Simulation summary

formula; symmetry; case; method; result
NiVLaP2; No. 119; (100) facet, film thickness 5.7 Å; r²SCAN+rVV10; calculated band gap 0.00 eV
La2Ni3IrGe4; Cmm2; In substituting for Ge (next to 2 Ir and 2 Ni), 1 in 12; GGA-PBEsol; electronic density of states near the Fermi level (within about 0.4 eV) 0.686 states/eV per atom
IrAsTe; No. 14; -; HSE; calculated band gap 0.74 eV
Pt5Co; No. 189; (10-10) facet, film thickness 8.2 Å; HISS; calculated band gap 0.00 eV